Calculated properties

Calculations on an H atom (neighbours Zn at 1.83 Å (which has 4 O), In at 1.90 Å (5 O); nearest O at 2.44 and 2.60 Å) at interstitial H (charge -1; as H on metal; nearest metals Zn at 1.8 Å, In at 1.9 Å, Zn at 2.7 Å, Ga at 2.7 Å and In at 2.8 Å) in amorphous InGaZnO4 of low density (5.24 g/cm³) with r²SCAN (remark: such values missed their lab check, which had only other elements; a learned potential made the glass; usually not the lowest form at this charge; includes a lasting rearrangement of the glass; the sign means little, as η is near 1) yield an electric quadrupole coupling constant C_Q of the ²H nucleus of -0.028 MHz and an electric field gradient asymmetry parameter of 0.97.